Simulation summary

At the r²SCAN+rVV10 level, the reaction Se-Se + HCl → Se-Cl + H-Se of one molecule with one Se-Se bond in amorphous As2Se3 (at one 2.35 Å bond picked as typical, with the attacked Se bonded to 1 Se and 1 As, and the leaving Se to 1 Se and 1 As at an angle of 103° to the bond, at the transition state) (remark: a learned potential made the glass; other bonds change too) shows a distance from the attacked Se to the leaving Se of 3.45 Å, a distance from the attacked Se to the molecule's Cl of 2.80 Å, a distance from the molecule's Cl to the transferred H of 2.54 Å and a distance from the leaving Se to the transferred H of 1.48 Å.
According to r²SCAN+rVV10, the reaction Se-Se + CH3OH → Se-OCH3 + H-Se of one molecule with one Se-Se bond in non-crystalline GeSe$_{2}$ (at one 2.34 Å bond picked as typical, with the attacked Se bonded to 1 Se and 1 Ge, and the leaving Se to 1 Se and 1 Ge at an angle of 98° to the bond, with the molecule beside it, before it reacts) (remark: a learned potential made the glass) has a distance from the attacked Se to the leaving Se of 2.34 Å, a distance from the attacked Se to the molecule's O of 3.41 Å, a distance from the molecule's O to the transferred H of 0.97 Å and a distance from the leaving Se to the transferred H of 5.12 Å.